We ran DFT-HSE06 on interstitial Br in beta-Ga2O3 (space group C2/m) (in the lowest form on its migration path) (remark: not checked against measurements) and found that its relaxation volume (charge state +1, electron reservoir at the VBM) is 23.4 Å³ and its relaxation volume ΔV_rel of the +1 charge state, Fermi energy at the conduction band edge is 30.8 Å³.
We ran DFT-r2SCAN on a lattice vacancy paired with a substitutional germanium impurity in silicon (in its lowest form at each charge) (remark: the spin is unsure) and found that its relaxation volume ΔV_rel of the 0 charge state is -17.7 Å³, its (dE_f/dε_∥)_min over orientations, (001) biaxial strain, tension positive, q = 0 is 28 meV/%, its largest (most positive or least negative) strain derivative of the formation energy among defect orientations, (001) biaxial tension, q = 0 is 352 meV/%, its strain derivative of the defect formation energy for uniaxial stress along [110] (tensile strain positive), charge state 0, minimum over defect orientations is 12 meV/% and its maximum ∂E_form/∂ε over orientations, uniaxial tension along [110] with lateral relaxation, charge state 0 is 167 meV/%.
We ran DFT-PBEsol on a zirconium-for-scandium substitution in L12 scandium trialuminide (remark: not checked against measurements) and found that its defect relaxation volume is -0.3 Å³, its dE_f/dε for biaxial strain in the (001) plane, tension positive is 3 meV/% and its ∂E_form/∂ε for [100] uniaxial loading with free lateral relaxation, tensile strain positive is 1 meV/%.
We ran DFT-HSE06 on a vacancy on the oxygen sublattice paired with a fluorine-for-oxygen substitution in ferroelectric orthorhombic hafnium oxide (in its lowest form at each charge) (remark: not checked against measurements) and found that its relaxation volume (charge state +1, electron reservoir at the VBM) is -1.4 Å³, its relaxation volume ΔV_rel of the +1 charge state, Fermi energy at the conduction band edge is 0.0 Å³, its dΔE_f/dε for (001) in-plane biaxial strain (positive in tension), q = +1, ε_F = 0 at the VBM is 9 meV/% and its formation energy change per unit tensile strain under [100] uniaxial stress, q = +1, E_F at the valence band maximum is -13 meV/%.
When a molybdenum-for-silicon substitution in 4H-silicon carbide (space group No. 186) (in its lowest form at each charge) is calculated with DFT-r2SCAN (remark: not checked against measurements), the relaxation volume (charge state +1, electron reservoir at the VBM) is 6.1 Å³, the relaxation volume ΔV_rel of the +1 charge state, Fermi energy at the conduction band edge is 6.5 Å³, the dΔE_f/dε for (001) in-plane biaxial strain (positive in tension), q = +1, ε_F = 0 at the VBM is -230 meV/%, the lowest slope of formation energy vs. tensile strain among defect orientations, uniaxial stress along [100], charge +1, Fermi level at the valence band maximum is -98 meV/% and the formation energy change per unit tensile strain under [100] uniaxial stress, highest value over orientations, q = +1, E_F at the valence band maximum is -79 meV/%.
When a chromium-for-aluminum substitution in sapphire (alumina) (in its lowest form at each charge) is calculated with DFT-r2SCAN (remark: not checked against measurements), the relaxation volume ΔV_rel of the 0 charge state is 3.2 Å³.
We ran DFT-r2SCAN on a boron-for-silicon substitution in molybdenum disilicide (space group No. 139) and found that its relaxation volume in a 225-site supercell is -5.4 Å³, its distance from the point-defect atom to the closest silicon atom is 2.38 Å, its displacement of the B defect atom from its site center is 0.14 Å and its Q_Bader(B), defect atom is -0.55 e.
We ran DFT-r2SCAN on a vacancy on the zirconium sublattice paired with a hafnium-for-zirconium substitution in baddeleyite (zirconia) (in the lowest form on its migration path) (remark: a rival form or path lies close; an unsure charge correction; not checked against measurements) and found that its relaxation volume (charge state -4, electron reservoir at the VBM) is 9.0 Å³ and its relaxation volume ΔV_rel of the -4 charge state, Fermi energy at the conduction band edge is 8.5 Å³.
We ran DD-r²SCAN on a vacancy on the gallium sublattice in gallium nitride (in its lowest form at each charge) (remark: not checked against measurements) and found that its relaxation volume (charge state -1, electron reservoir at the VBM) is 3.2 Å³, its relaxation volume ΔV_rel of the -1 charge state, Fermi energy at the conduction band edge is -2.9 Å³, its dΔE_f/dε for (001) in-plane biaxial strain (positive in tension), q = -1, ε_F = 0 at the VBM is -19 meV/%, its lowest slope of formation energy vs. tensile strain among defect orientations, uniaxial stress along [100], charge -1, Fermi level at the valence band maximum is -7 meV/% and its formation energy change per unit tensile strain under [100] uniaxial stress, highest value over orientations, q = -1, E_F at the valence band maximum is -5 meV/%.
We ran DFT-r2SCAN on C on Si's site next to O on N's site in β-Si3N4 (space group P63/m) (in its lowest form at each charge) (remark: not checked against measurements) and found that its relaxation volume (charge state -1, electron reservoir at the VBM) is -3.3 Å³, its relaxation volume ΔV_rel of the -1 charge state, Fermi energy at the conduction band edge is -5.6 Å³, its dΔE_f/dε for (001) in-plane biaxial strain (positive in tension), q = -1, ε_F = 0 at the VBM is 125 meV/%, its lowest slope of formation energy vs. tensile strain among defect orientations, uniaxial stress along [100], charge -1, Fermi level at the valence band maximum is 34 meV/% and its formation energy change per unit tensile strain under [100] uniaxial stress, highest value over orientations, q = -1, E_F at the valence band maximum is 39 meV/%.
We ran DFT-HSE06 on an interstitial oxygen atom in zinc-blende SiGe (an ordered alloy, in its lowest form at each charge) (remark: not checked against measurements) and found that its relaxation volume ΔV_rel of the 0 charge state is 13.1 Å³, its (dE_f/dε_∥)_min over orientations, (001) biaxial strain, tension positive, q = 0 is -94 meV/%, its largest (most positive or least negative) strain derivative of the formation energy among defect orientations, (001) biaxial tension, q = 0 is -88 meV/%, its strain derivative of the defect formation energy for uniaxial stress along [110] (tensile strain positive), charge state 0, minimum over defect orientations is -94 meV/% and its maximum ∂E_form/∂ε over orientations, uniaxial tension along [110] with lateral relaxation, charge state 0 is 4 meV/%.
We ran DFT-r2SCAN on a substitutional tungsten impurity in cubic diamond (carbon) (in its lowest form at each charge) and found that its relaxation volume (charge state -1, electron reservoir at the VBM) is 15.7 Å³, its relaxation volume ΔV_rel of the -1 charge state, Fermi energy at the conduction band edge is 14.9 Å³, its minimum dE_f/dε over defect orientations for biaxial tensile strain in the (001) plane, q = -1, E_F at the VBM is -822 meV/%, its maximum dE_f/dε over defect orientations for biaxial tensile strain in the (001) plane, q = -1, E_F at the VBM is -725 meV/%, its lowest slope of formation energy vs. tensile strain among defect orientations, uniaxial stress along [110], charge -1, Fermi level at the valence band maximum is -405 meV/% and its formation energy change per unit tensile strain under [110] uniaxial stress, highest value over orientations, q = -1, E_F at the valence band maximum is -358 meV/%.